Relaxed structures from a DFT study of an N vacancy near the interface of Si3N4 on the polar faces of Al0.25Ga0.75N

They can include metastable forms and reference structures, such as a clean host or a free molecule. Learned potentials proposed many of the starting structures, and made any amorphous part.

A reaction's end (Al20Ga55H22N145Si50, charge +2), relaxed in r2SCAN:
292
Lattice="11.4786 0 0 -0.4415 11.4701 0 -0.3003 -0.2072 23.7841" pbc="T T T"
H 7.443 10.429 0.016
N 10.22 1.189 0.472
N 0.065 6.624 0.52
N 9.19 4.412 0.686
N 7.028 1.982 0.758
N 3.853 2.687 0.828
N 0.765 3.519 0.849
N 6.077 5.002 0.75
N 10.587 9.683 0.841
N 3.119 5.796 0.926
N 8.32 7.36 0.905
N 5.246 8.028 0.943
N 2.132 8.888 0.914
N 4.367 11.138 0.936
N 1.674 0.414 0.977
N 7.507 10.43 1.022
Ga 8.762 2.505 1.27
Ga 10.164 7.855 1.337
Al 0.432 1.673 1.374
Ga 5.711 3.162 1.416
Ga 10.971 4.875 1.413
Ga 7.835 5.563 1.445
Ga 1.811 7.038 1.395
Al 9.288 10.968 1.364
Ga 6.578 0.302 1.474
Ga 3.374 0.904 1.545
Ga 2.602 4.092 1.463
Al 4.765 6.244 1.495
Ga 7.016 8.629 1.545
Al 0.862 10.189 1.46
Ga 3.902 9.342 1.562
N 0.371 1.754 3.283
N 8.806 2.516 3.261
N 10.977 4.847 3.316
N 10.116 7.84 3.289
N 9.251 10.939 3.261
N 6.561 0.214 3.409
N 5.677 3.312 3.361
N 2.592 4.054 3.405
N 7.829 5.544 3.361
N 4.832 6.317 3.394
N 1.749 7.105 3.384
N 6.96 8.614 3.443
N 0.875 10.081 3.359
N 3.498 0.963 3.456
N 3.914 9.317 3.47
Ga 1.687 0.446 3.968
Ga 10.113 1.246 3.966
Ga 7.018 2.017 3.968
Ga 3.917 2.764 4.024
Ga 0.818 3.518 3.978
Ga 9.214 4.29 3.96
Al 6.099 5.048 3.99
Al 3.047 5.824 3.954
Ga -0.022 6.608 4.003
Ga 8.344 7.34 3.979
Al 5.232 8.072 4.035
Al 2.147 8.852 4.023
Ga 10.563 9.644 3.956
Ga 7.477 10.433 3.995
Ga 4.37 11.147 4.066
N 1.697 0.463 5.926
N 10.104 1.232 5.911
N 6.997 1.963 5.924
N 0.782 3.546 5.928
N 9.259 4.302 5.904
N 6.115 5.041 5.868
N 3.004 5.843 5.867
N -0.026 6.56 5.948
N 8.343 7.36 5.91
N 5.204 8.127 5.907
N 2.17 8.852 5.918
N 10.544 9.651 5.899
N 7.433 10.454 5.937
N 3.905 2.758 5.956
N 4.38 11.133 6.009
Al 6.558 0.214 6.547
Ga 8.77 2.504 6.53
Ga 2.573 4.053 6.54
Al 10.988 4.804 6.528
Ga 7.882 5.561 6.502
Ga 4.782 6.319 6.527
Al 1.724 7.097 6.504
Ga 10.117 7.873 6.541
Ga 6.988 8.642 6.516
Al 3.902 9.366 6.534
Ga 3.461 0.967 6.58
Ga 0.39 1.743 6.579
Ga 5.679 3.263 6.555
Ga 0.837 10.145 6.571
Ga 9.221 10.918 6.556
N 6.541 0.219 8.448
N 10.991 4.794 8.422
N 7.829 5.561 8.434
N 1.722 7.1 8.388
N 3.924 9.335 8.422
N 3.425 1.007 8.545
N 0.419 1.704 8.547
N 8.758 2.506 8.469
N 5.634 3.288 8.508
N 2.609 4.009 8.496
N 4.828 6.321 8.482
N 10.105 7.915 8.479
N 6.95 8.629 8.454
N 0.849 10.198 8.543
N 9.216 10.919 8.504
Ga 9.197 4.319 9.029
Al 6.11 5.04 9.048
Ga -0.043 6.607 9.027
Ga 8.316 7.365 9.02
Al 5.226 8.098 9.026
Ga 10.088 1.239 9.117
Ga 6.981 1.999 9.102
Al 3.9 2.765 9.106
Ga 0.837 3.523 9.135
Ga 3.019 5.82 9.083
Ga 2.156 8.86 9.111
Ga 7.432 10.41 9.084
Ga 4.314 11.138 9.063
Al 1.72 0.461 9.18
Ga 10.559 9.695 9.193
N 6.124 5.016 10.938
N -0.031 6.649 10.949
N 8.337 7.392 10.931
N 5.211 8.105 10.912
N 3.899 2.777 11.014
N 9.18 4.321 10.951
N 2.958 5.849 11.027
N 7.431 10.415 11.043
N 4.26 11.059 11.015
N 1.698 0.47 11.128
N 10.064 1.3 11.063
N 7.029 1.979 11.078
N 0.804 3.502 11.133
N 2.176 8.809 11.078
N 10.556 9.763 11.216
Ga 10.951 4.873 11.512
Ga 4.777 6.293 11.522
Ga 6.471 0.159 11.595
Al 8.777 2.585 11.568
Ga 5.675 3.252 11.625
Ga 7.851 5.632 11.575
Ga 10.089 7.911 11.604
Ga 6.98 8.61 11.561
Al 3.922 9.274 11.597
Ga 3.498 0.984 11.667
Al 0.341 1.72 11.66
Al 1.659 7.072 11.655
Ga 9.124 11.03 11.748
Ga 2.582 4.072 11.758
Ga 0.94 10.117 11.851
H 0.202 1.525 13.239
H 3.946 1.21 13.33
N 6.061 -0.063 13.423
N 8.917 2.959 13.373
N 10.764 5.202 13.44
N 4.985 6.149 13.418
N 8.044 5.789 13.498
N 1.374 7.143 13.529
N 9.973 7.827 13.505
N 6.967 8.323 13.462
N 4.042 8.704 13.549
N 2.91 4.297 13.635
N 5.547 3.189 13.702
N 8.966 0.008 13.809
H -0.045 4.535 13.849
N 1.577 9.829 13.795
H 6.514 3.426 13.949
Si 9.115 4.578 13.918
H 4.233 9.648 13.926
Si 8.37 7.429 14.002
Si 5.475 7.644 14.023
Si 4.514 4.701 14.145
Si -0.234 6.833 14.091
H 0.408 2.658 14.25
Si 5.472 1.319 14.334
Si 2.373 8.325 14.275
H 9.276 10.987 14.344
Si 8.775 1.73 14.531
Si 6.908 11.2 14.509
N 0.524 3.372 14.988
N 7.181 1.408 15.101
Si 2.146 3.894 15.092
Si 0.858 10.597 15.061
N 1.48 0.8 15.352
N 10.627 10.645 15.474
N 9.168 4.321 15.589
N 3.362 2.732 15.664
N 5.68 7.68 15.744
N 8.427 7.866 15.725
N 4.599 0.47 15.769
N 10.027 1.83 15.758
N -0.401 6.758 15.846
N 4.644 4.903 15.872
N 6.571 10.25 15.89
Si 10.577 3.444 15.991
N 2.79 7.964 15.971
Si -0.16 0.8 16.08
Si 2.981 1.174 16.096
H 9.028 5.119 16.193
N 1.926 5.189 16.285
Si 7.007 8.623 16.302
H 6.581 2.202 16.602
Si 4.588 3.396 16.68
Si 9.79 7.556 16.707
Si 4.357 7.887 16.734
N 1.227 9.979 16.693
Si 5.136 10.861 16.775
Si 0.461 5.701 16.982
Si 3.425 5.363 17.052
Si -0.421 10.178 17.085
N 5.938 2.615 17.315
Si 2.45 9.079 17.328
N 4.169 9.54 17.348
N 11.039 4.163 17.448
N 2.542 1.278 17.75
H 6.807 6.044 17.673
N 10.234 8.905 17.727
N -0.197 0.286 17.821
N 9.407 6.417 17.919
H 1.723 0.733 17.998
N 3.61 3.927 18.032
N 4.074 6.653 17.961
N 6.98 8.807 18.043
H 8.989 2.102 18.121
N 6.497 0.146 18.22
N 0.581 6.675 18.412
Si 7.945 5.981 18.605
Si 2.814 2.618 18.739
Si 6.002 1.72 18.764
Si 7.199 10.409 18.786
N 9.618 2.173 18.925
Si 10.061 3.855 18.893
N 2.041 8.723 19.032
N 8.394 4.457 19.211
Si 10.573 6.445 19.214
Si 10.318 0.658 19.257
N 8.86 10.661 19.344
Si 10.052 9.264 19.4
Si 6.494 8.073 19.564
N 4.252 1.931 19.657
Si 4.26 6.151 19.66
Si 1.576 7.21 19.736
N 1.579 3 19.893
N 10.985 4.893 19.92
N 5.429 4.819 20.018
Si 1.741 10.143 19.986
N 2.562 5.811 20.091
N 7.514 6.838 20.079
N 9.926 7.749 20.141
N 6.571 2.52 20.175
N 4.906 7.745 20.217
N 6.495 9.745 20.236
N 0.001 9.93 20.172
N 3.61 10.41 20.221
Si 7.162 4.131 20.323
N 2.108 0.359 20.35
Si 1.204 4.619 20.468
Si 4.998 3.235 20.586
Si 3.772 0.547 20.657
Si 4.802 9.373 20.807
H -0.32 10.665 20.81
Si 1.107 1.596 20.923
N 10.954 0.949 20.961
Si 8.743 7.328 21.296
H 0.215 8.225 21.333
N 0.736 7.351 21.371
Si 7.354 10.066 21.758
N 8.349 0.253 22.048
N 7.345 4.352 22.055
N 8.255 8.718 22.12
N 4.501 3.499 22.195
N 0.814 4.8 22.174
N 9.579 6.003 22.187
N 4.095 0.827 22.294
Si 9.81 1.253 22.403
N 1.649 2.229 22.43
N 10.113 3.029 22.386
H 5.335 6.048 22.356
N 5.492 9.925 22.393
H 7.566 0.757 22.492
Si -0.12 6.223 22.496
Si 8.971 4.397 22.711
Si 5.725 4.694 22.793
Si 3.412 2.305 22.912
Si 0.384 3.338 22.919
Si 3.715 10.665 23.022
H 5.489 9.198 23.103
H 10.269 9.476 23.601
H 7.969 7.284 23.678
H 4.855 7.711 23.716
H 1.952 8.738 23.681

A reaction's end (Al20Ga55H22N145Si50, charge +2), relaxed in r2SCAN:
292
Lattice="11.4786 0 0 -0.4415 11.4701 0 -0.3003 -0.2072 23.7841" pbc="T T T"
H 7.297 10.363 0.049
N 10.23 1.194 0.465
N 0.063 6.631 0.521
N 9.187 4.418 0.686
N 7.026 1.978 0.766
N 3.841 2.7 0.839
N 0.759 3.525 0.846
N 6.08 4.996 0.753
N 10.6 9.686 0.832
N 1.705 0.413 0.925
N 3.116 5.794 0.921
N 8.32 7.371 0.912
N 2.149 8.891 0.917
N 5.263 8.029 0.96
N 7.513 10.425 1.031
N 4.421 11.115 0.975
Ga 8.767 2.508 1.267
Ga 10.162 7.862 1.336
Al 9.289 10.965 1.337
Al 0.447 1.667 1.357
Ga 5.716 3.164 1.425
Ga 10.965 4.881 1.415
Ga 7.837 5.575 1.447
Ga 1.811 7.041 1.391
Al 0.874 10.191 1.446
Ga 6.616 0.3 1.516
Ga 3.406 0.881 1.531
Ga 2.588 4.104 1.481
Al 4.767 6.256 1.473
Ga 7.011 8.636 1.565
Ga 3.919 9.313 1.599
N 9.256 10.939 3.247
N 0.385 1.747 3.268
N 8.812 2.518 3.259
N 10.98 4.847 3.317
N 10.122 7.843 3.29
N 0.883 10.088 3.347
N 6.576 0.22 3.44
N 3.509 0.96 3.444
N 5.681 3.313 3.366
N 2.593 4.057 3.415
N 7.832 5.547 3.363
N 4.833 6.321 3.385
N 1.753 7.107 3.383
N 6.968 8.615 3.467
N 3.918 9.316 3.498
Ga 10.569 9.649 3.947
Ga 1.698 0.447 3.969
Ga 10.122 1.243 3.955
Ga 7.027 2.024 3.981
Ga 3.92 2.762 4.023
Ga 0.818 3.514 3.976
Ga 9.216 4.292 3.96
Al 6.1 5.054 3.988
Al 3.053 5.829 3.955
Ga -0.017 6.61 4.003
Ga 8.351 7.342 3.985
Al 5.241 8.069 4.047
Al 2.147 8.854 4.028
Ga 7.491 10.43 4.006
Ga 4.379 11.148 4.075
N 1.704 0.464 5.924
N 10.111 1.232 5.904
N 7.002 1.967 5.933
N 0.784 3.544 5.926
N 9.262 4.302 5.904
N 6.117 5.042 5.868
N 3.007 5.844 5.868
N -0.022 6.56 5.948
N 8.35 7.359 5.915
N 5.209 8.125 5.918
N 2.17 8.853 5.921
N 10.55 9.652 5.893
N 7.441 10.454 5.947
N 3.908 2.757 5.954
N 4.384 11.134 6.016
Ga 8.778 2.504 6.531
Ga 2.575 4.053 6.539
Al 10.991 4.804 6.527
Ga 7.885 5.56 6.504
Ga 4.785 6.318 6.532
Al 1.727 7.096 6.506
Ga 10.123 7.875 6.54
Ga 6.994 8.641 6.519
Al 3.905 9.365 6.536
Al 6.564 0.215 6.551
Ga 3.466 0.968 6.585
Ga 0.393 1.742 6.578
Ga 5.681 3.265 6.557
Ga 0.84 10.146 6.572
Ga 9.228 10.919 6.557
N 10.993 4.793 8.421
N 7.831 5.559 8.436
N 1.725 7.099 8.39
N 3.926 9.334 8.425
N 6.543 0.218 8.451
N 3.428 1.007 8.548
N 0.422 1.703 8.546
N 8.763 2.504 8.47
N 5.635 3.288 8.51
N 2.611 4.008 8.495
N 4.83 6.319 8.486
N 10.109 7.916 8.479
N 6.953 8.628 8.458
N 0.851 10.199 8.543
N 9.221 10.919 8.505
Ga 9.2 4.317 9.029
Ga -0.041 6.606 9.027
Ga 8.319 7.364 9.02
Al 5.228 8.097 9.027
Ga 10.092 1.238 9.119
Ga 6.984 1.999 9.102
Al 3.902 2.765 9.109
Ga 0.84 3.522 9.135
Al 6.113 5.039 9.05
Ga 3.021 5.819 9.085
Ga 2.158 8.859 9.112
Ga 7.436 10.409 9.084
Ga 4.317 11.137 9.065
Al 1.723 0.461 9.181
Ga 10.562 9.694 9.195
N 6.125 5.014 10.939
N -0.031 6.647 10.949
N 8.339 7.391 10.931
N 5.211 8.102 10.913
N 3.9 2.776 11.018
N 9.182 4.319 10.95
N 2.959 5.846 11.029
N 7.433 10.414 11.043
N 4.261 11.057 11.016
N 1.7 0.469 11.129
N 10.066 1.298 11.064
N 7.029 1.978 11.078
N 0.806 3.501 11.133
N 2.177 8.807 11.077
N 10.558 9.761 11.217
Ga 10.952 4.871 11.512
Ga 4.778 6.29 11.524
Ga 6.473 0.157 11.594
Al 8.777 2.583 11.567
Ga 5.676 3.251 11.627
Ga 7.853 5.631 11.573
Ga 10.09 7.909 11.604
Ga 6.98 8.608 11.56
Al 3.923 9.271 11.597
Ga 3.499 0.983 11.668
Al 0.343 1.719 11.662
Al 1.659 7.07 11.655
Ga 9.124 11.028 11.75
Ga 2.583 4.071 11.763
Ga 0.941 10.114 11.851
H 0.204 1.527 13.241
H 3.946 1.208 13.332
N 6.061 -0.065 13.422
N 8.913 2.956 13.371
N 10.763 5.198 13.44
N 4.984 6.146 13.421
N 8.043 5.787 13.496
N 1.372 7.139 13.528
N 9.972 7.823 13.505
N 6.965 8.321 13.46
N 4.041 8.7 13.548
N 2.91 4.297 13.642
N 5.547 3.187 13.706
N 8.964 0.005 13.808
H -0.046 4.532 13.849
N 1.579 9.826 13.792
Si 9.113 4.575 13.917
H 4.232 9.644 13.926
H 6.514 3.423 13.952
Si 8.368 7.427 14.001
Si 5.474 7.642 14.023
Si -0.235 6.829 14.091
Si 4.515 4.699 14.151
Si 5.472 1.316 14.334
H 0.412 2.661 14.251
Si 2.373 8.32 14.273
H 9.275 10.985 14.344
Si 8.773 1.726 14.528
Si 6.907 11.194 14.509
N 0.525 3.372 14.992
N 7.18 1.404 15.103
Si 2.147 3.894 15.101
Si 0.858 10.597 15.055
N 1.483 0.8 15.351
N 10.627 10.646 15.464
N 9.163 4.317 15.588
N 3.363 2.729 15.669
N 5.675 7.675 15.742
N 8.423 7.862 15.721
N 4.6 0.467 15.77
N 10.027 1.828 15.753
N -0.402 6.751 15.845
N 4.646 4.899 15.88
N 6.568 10.244 15.889
Si 10.574 3.443 15.989
N 2.789 7.954 15.967
Si -0.16 0.799 16.073
Si 2.985 1.17 16.095
H 9.021 5.114 16.192
N 1.929 5.18 16.303
Si 7.002 8.615 16.304
H 6.578 2.183 16.599
Si 4.593 3.389 16.683
Si 9.785 7.551 16.703
Si 4.357 7.882 16.738
N 1.223 9.976 16.684
Si 5.135 10.854 16.776
Si 0.456 5.696 16.985
Si 3.431 5.358 17.068
Si -0.427 10.176 17.076
N 5.941 2.602 17.316
Si 2.446 9.072 17.314
N 4.161 9.537 17.342
N 11.031 4.16 17.448
H 6.794 6.038 17.669
N 10.231 8.9 17.717
N -0.196 0.287 17.812
N 2.547 1.271 17.753
N 9.394 6.414 17.914
H 1.713 0.74 17.988
N 3.622 3.914 18.042
N 4.075 6.653 17.972
N 6.966 8.792 18.041
H 8.996 2.1 18.075
N 6.495 0.134 18.225
N 0.564 6.665 18.416
Si 7.93 5.988 18.604
Si 2.807 2.617 18.738
Si 6.02 1.708 18.763
Si 7.192 10.388 18.796
N 9.599 2.171 18.899
Si 10.042 3.854 18.886
N 2.02 8.715 19.008
Si 10.299 0.657 19.238
N 8.38 4.46 19.206
Si 10.552 6.442 19.214
N 8.856 10.659 19.319
Si 10.03 9.261 19.389
Si 6.468 8.071 19.576
N 4.244 1.911 19.688
Si 4.248 6.178 19.685
Si 1.559 7.212 19.732
N 1.569 3.013 19.88
N 10.964 4.888 19.919
Si 1.711 10.137 19.942
N 5.409 4.822 20.032
N 2.547 5.816 20.092
N 7.495 6.831 20.081
N 9.905 7.748 20.134
N 6.563 2.529 20.171
N 4.885 7.76 20.248
N 6.507 9.716 20.236
N -0.018 9.926 20.16
N 3.569 10.393 20.221
N 2.058 0.362 20.322
Si 7.151 4.147 20.323
Si 1.184 4.631 20.462
Si 3.714 0.521 20.616
Si 4.994 3.233 20.575
H -0.336 10.668 20.79
N 10.934 0.965 20.942
Si 1.072 1.621 20.893
Si 4.807 9.404 20.884
Si 8.722 7.347 21.302
H 0.19 8.231 21.319
N 0.72 7.363 21.366
Si 7.299 10.07 21.798
N 8.356 0.262 22.042
N 7.338 4.354 22.055
N 8.249 8.73 22.131
N 4.527 3.442 22.203
N 0.799 4.813 22.17
N 9.569 6.013 22.188
N 3.788 0.743 22.361
Si 9.796 1.255 22.392
N 1.611 2.256 22.413
N 10.099 3.038 22.382
H 5.287 6.017 22.357
N 5.563 10.043 22.37
H 7.581 0.761 22.501
Si -0.134 6.237 22.495
H 2.861 0.326 22.585
Si 8.964 4.409 22.71
Si 5.731 4.686 22.8
Si 3.351 2.387 22.932
Si 0.346 3.358 22.916
Si 4.035 10.414 23.091
H 10.269 9.468 23.592
H 7.958 7.318 23.686
H 4.949 7.883 23.725
H 1.998 8.727 23.688

A reaction's end (Al20Ga55H22N145Si50, charge +2), relaxed in r2SCAN:
292
Lattice="11.4786 0 0 -0.4415 11.4701 0 -0.3003 -0.2072 23.7841" pbc="T T T"
H 7.27 10.376 0.05
N 10.226 1.203 0.473
N 0.071 6.643 0.519
N 9.198 4.43 0.685
N 7.035 1.995 0.778
N 3.866 2.699 0.842
N 6.085 5.014 0.75
N 10.595 9.694 0.834
N 1.682 0.426 0.947
N 0.768 3.536 0.868
N 3.121 5.805 0.922
N 8.321 7.382 0.913
N 5.261 8.05 0.949
N 2.153 8.908 0.906
N 7.502 10.439 1.03
N 4.396 11.137 0.961
Ga 8.768 2.522 1.276
Ga 10.162 7.871 1.337
Al 9.28 10.972 1.339
Al 0.439 1.679 1.375
Ga 5.724 3.179 1.429
Ga 10.972 4.895 1.422
Ga 7.84 5.585 1.444
Ga 1.822 7.057 1.387
Al 0.872 10.2 1.448
Ga 6.597 0.314 1.506
Ga 3.392 0.893 1.525
Ga 2.613 4.105 1.471
Al 4.772 6.276 1.465
Ga 7.006 8.647 1.562
Ga 3.926 9.346 1.572
N 9.252 10.947 3.248
N 0.379 1.759 3.282
N 8.815 2.528 3.267
N 10.982 4.858 3.322
N 10.122 7.85 3.291
N 6.57 0.229 3.435
N 3.503 0.969 3.445
N 5.683 3.324 3.371
N 2.598 4.064 3.411
N 7.835 5.555 3.362
N 4.837 6.332 3.38
N 1.755 7.116 3.38
N 0.88 10.093 3.351
N 6.968 8.624 3.465
N 3.919 9.328 3.482
Al 3.057 5.836 3.948
Ga 10.567 9.656 3.947
Ga 1.696 0.454 3.967
Ga 10.119 1.25 3.962
Ga 7.025 2.032 3.978
Ga 3.921 2.769 4.021
Ga 0.823 3.525 3.976
Ga 9.218 4.302 3.963
Al 6.101 5.064 3.986
Ga -0.014 6.621 4.003
Ga 8.351 7.35 3.982
Al 5.238 8.081 4.039
Al 2.152 8.863 4.021
Ga 7.485 10.44 4.002
Ga 4.373 11.156 4.069
N 1.702 0.468 5.926
N 10.109 1.236 5.91
N 7.002 1.972 5.934
N 0.786 3.55 5.928
N 9.263 4.308 5.908
N 6.118 5.049 5.868
N 3.008 5.849 5.865
N -0.021 6.565 5.949
N 8.349 7.364 5.915
N 5.207 8.132 5.913
N 2.171 8.858 5.919
N 10.548 9.658 5.895
N 7.439 10.46 5.946
N 3.908 2.762 5.955
N 4.382 11.14 6.015
Al 6.562 0.22 6.548
Ga 8.776 2.509 6.531
Ga 2.577 4.059 6.537
Al 10.992 4.809 6.527
Ga 7.884 5.566 6.503
Ga 4.785 6.324 6.529
Al 1.729 7.101 6.503
Ga 10.123 7.879 6.538
Ga 6.992 8.646 6.515
Al 3.905 9.371 6.533
Ga 3.465 0.973 6.582
Ga 0.394 1.747 6.576
Ga 5.681 3.27 6.555
Ga 0.84 10.15 6.569
Ga 9.226 10.922 6.557
N 10.994 4.795 8.423
N 7.831 5.561 8.437
N 1.726 7.099 8.39
N 3.927 9.336 8.424
N 6.543 0.22 8.451
N 3.427 1.009 8.549
N 0.422 1.705 8.548
N 8.761 2.506 8.473
N 5.635 3.289 8.511
N 2.612 4.009 8.497
N 4.83 6.32 8.485
N 10.109 7.917 8.479
N 6.953 8.63 8.456
N 0.851 10.2 8.543
N 9.22 10.921 8.507
Ga 9.2 4.319 9.027
Al 6.112 5.04 9.05
Ga -0.041 6.607 9.025
Ga 8.319 7.366 9.018
Al 5.228 8.097 9.025
Ga 10.091 1.24 9.118
Ga 6.982 2 9.102
Al 3.902 2.766 9.108
Ga 0.84 3.523 9.135
Ga 3.021 5.819 9.085
Ga 2.158 8.86 9.109
Ga 7.434 10.411 9.082
Ga 4.317 11.139 9.062
Al 1.722 0.462 9.178
Ga 10.562 9.695 9.192
N 6.125 5.011 10.941
N -0.031 6.645 10.949
N 8.34 7.39 10.929
N 5.212 8.099 10.912
N 3.9 2.773 11.022
N 9.182 4.317 10.951
N 2.958 5.841 11.033
N 7.43 10.412 11.044
N 4.26 11.055 11.017
N 1.7 0.467 11.13
N 10.066 1.297 11.066
N 7.028 1.974 11.081
N 0.805 3.497 11.137
N 2.178 8.804 11.077
N 10.558 9.76 11.217
Ga 10.951 4.869 11.511
Ga 4.777 6.286 11.524
Ga 6.471 0.155 11.598
Al 8.776 2.582 11.566
Ga 5.677 3.249 11.63
Ga 7.853 5.629 11.57
Ga 10.091 7.907 11.602
Ga 6.981 8.605 11.557
Al 3.924 9.268 11.595
Ga 3.499 0.98 11.661
Al 0.342 1.715 11.662
Al 1.658 7.068 11.651
Ga 9.123 11.025 11.744
Ga 2.58 4.065 11.768
Ga 0.941 10.112 11.847
H 0.211 1.516 13.245
H 3.951 1.207 13.348
N 6.051 -0.077 13.428
N 8.91 2.953 13.371
N 10.764 5.192 13.441
N 4.977 6.137 13.424
N 8.044 5.783 13.494
N 1.374 7.135 13.526
N 9.975 7.818 13.504
N 6.967 8.314 13.457
N 4.047 8.693 13.545
N 5.539 3.179 13.713
N 2.907 4.269 13.654
N 8.957 0.004 13.806
H -0.045 4.526 13.848
N 1.588 9.824 13.794
Si 9.111 4.571 13.916
H 4.24 9.637 13.921
H 6.505 3.413 13.966
Si 8.37 7.422 13.998
Si 5.479 7.632 14.021
Si -0.233 6.824 14.089
Si 4.509 4.689 14.152
Si 5.453 1.304 14.335
H 0.402 2.654 14.253
Si 2.381 8.313 14.267
H 9.268 10.982 14.338
Si 8.762 1.723 14.526
Si 6.902 11.19 14.51
N 0.517 3.359 15
N 7.17 1.399 15.102
Si 2.141 3.872 15.114
Si 0.868 10.591 15.059
N 1.491 0.791 15.385
N 10.634 10.643 15.459
N 9.156 4.315 15.588
N 3.337 2.702 15.715
N 5.692 7.661 15.74
N 8.427 7.853 15.72
N 4.598 0.455 15.797
N 10.014 1.824 15.752
N -0.402 6.744 15.844
N 4.635 4.88 15.881
N 6.575 10.238 15.889
Si 10.564 3.439 15.992
N 2.803 7.933 15.957
Si -0.168 0.798 16.059
Si 2.985 1.137 16.153
H 9.01 5.114 16.189
N 1.922 5.17 16.306
Si 7.011 8.612 16.307
H 6.572 2.176 16.592
Si 4.587 3.378 16.692
Si 9.789 7.547 16.7
Si 4.373 7.861 16.732
N 1.23 9.954 16.688
Si 5.148 10.841 16.785
Si 0.453 5.693 16.986
Si 3.423 5.346 17.069
Si -0.416 10.179 17.071
N 5.942 2.598 17.315
Si 2.465 9.047 17.295
N 4.176 9.517 17.329
N 11.028 4.16 17.449
H 6.808 6.048 17.678
N 10.229 8.906 17.697
N -0.188 0.301 17.803
N 2.535 1.181 17.847
H 1.581 0.81 17.948
N 9.407 6.428 17.933
N 3.61 3.904 18.049
N 4.086 6.635 17.964
N 6.981 8.798 18.044
H 8.989 2.111 18.098
N 6.51 0.135 18.23
N 0.569 6.675 18.412
Si 7.941 5.997 18.616
Si 6.03 1.712 18.764
Si 2.816 2.598 18.75
Si 7.208 10.39 18.808
N 9.606 2.181 18.912
Si 10.047 3.865 18.891
N 2.108 8.659 19
Si 10.309 0.67 19.239
N 8.388 4.464 19.209
Si 10.568 6.461 19.23
N 8.882 10.666 19.318
Si 10.057 9.275 19.36
Si 6.479 8.079 19.582
N 4.224 1.931 19.691
Si 4.266 6.173 19.677
Si 1.582 7.186 19.726
N 1.558 2.981 19.879
N 10.982 4.895 19.919
Si 1.83 10.097 19.887
N 5.432 4.833 20.016
N 0.079 9.974 20.021
N 2.559 5.789 20.083
N 7.517 6.848 20.087
N 3.605 10.448 20.14
N 6.557 2.534 20.17
N 4.889 7.762 20.233
N 9.934 7.79 20.151
N 6.515 9.718 20.241
Si 7.16 4.146 20.326
Si 1.194 4.622 20.471
Si 4.992 3.257 20.584
N 2.123 0.298 20.713
Si 3.872 0.559 20.724
H -0.25 10.705 20.66
N 10.957 0.959 20.947
Si 4.798 9.406 20.88
Si 1.063 1.679 20.961
Si 8.732 7.373 21.311
H 0.218 8.226 21.311
N 0.743 7.358 21.355
H 2.049 -0.077 21.69
Si 7.265 10.076 21.821
N 8.348 0.272 22.041
N 7.354 4.357 22.053
N 8.238 8.744 22.144
N 4.504 3.529 22.194
N 0.812 4.816 22.175
N 9.584 6.026 22.18
N 4.192 0.852 22.343
Si 9.791 1.259 22.414
N 1.659 2.269 22.449
N 10.126 3.04 22.387
H 5.358 6.069 22.355
N 5.505 10.037 22.364
H 7.565 0.792 22.463
Si -0.122 6.242 22.498
Si 8.979 4.417 22.709
Si 5.737 4.716 22.795
Si 3.454 2.322 22.931
Si 0.384 3.366 22.947
Si 3.964 10.627 23.028
H 10.26 9.476 23.594
H 7.956 7.333 23.688
H 4.958 7.926 23.715
H 1.994 8.758 23.676
